{"formula": "amorphous InGaZnO₄ with a low mass density of 5.24 g cm⁻³", "case": "O atom (bonded to 1 In, 1 Ga and 1 Zn; 3.94 Å from the defect) at interstitial H (charge +1; as a hydroxyl; nearest metals Ga at 2.3 Å, Zn at 2.5 Å, In at 2.6 Å, Ga at 2.8 Å and Zn at 3.4 Å)", "xc": "LAK on r²SCAN geometries", "remark": "such values missed their lab check; a learned potential made the glass; includes a lasting rearrangement of the glass", "¹⁷O quadrupole coupling constant (C_Q) [MHz]": 4.85}